crystal  space group  functional  formation energy per atom [eV atom⁻¹]
Pr2BiO2  I4/mmm, no. 139  r2SCAN meta-GGA  -2.78